Calculated properties

Within r2SCAN meta-GGA, a two-dimensional (2D) nanosheet of monoclinic MgCdCl4 (C2/m) (layer count 1) is found to have an ionization energy of 8.30 eV. Within DFT (PBE), the (10-10) surface plane of hexagonal GaSn (P63/mmc) (film thickness 11.5 Å) is found to have a mean distance to the nearest neighbour of 2.801 Å, a distance between the film's outermost nuclei of 8.951 Å and a shortest distance between two atoms of 2.608 Å.